Simulation summary

compound; symmetry; system; theory; remark; result; expt.
MnCoPtAl; F-43m; -; MACE-MPA-0 (machine-learned potential); -; E_f -0.54 eV atom⁻¹; -
Mo1 V3; P4/mmm, #123; -; HSE06; -; lowest optical phonon frequency at Γ (imaginary shown as negative) 211.0 1/cm; -
Be2Cd3S3Se2; R3m; -; r2SCAN; -; mean atomic volume 22.0 A^3/atom; -
Pt1 Zn2; P-3m1, #164; on the lattice of PtAu2; HSE06; -; calculated band-gap energy 0.00 eV; -
PbS; P21/m; at 6 GPa; LDA; -; calculated band-gap energy 0.00 eV; PbS (phase not stated) at ambient pressure: band gap = 0.41 eV (bulk crystal)
Co1 Ru1 Sc1 Zr1; P4mm, #99; -; PET-OMat-S (machine-learned potential); -; "c44 50.10 GPa; Poisson's ratio ν_H in the Hill approximation 0.297; polycrystalline longitudinal elastic wave velocity v_l 5.493 km/s; polycrystalline transverse sound velocity 2.950 km/s; elastic-constant Debye temperature T_D 385.5 K"; -
Cd4Se3O; Cm; -; r2SCAN; -; E_f -0.78 eV atom⁻¹; -
Sn1 Ta1; P2_13, #198; -; PET-OMAD-S (machine-learned potential); without LO-TO splitting; maximum zone-center phonon frequency (no LO-TO splitting) 230 1/cm; -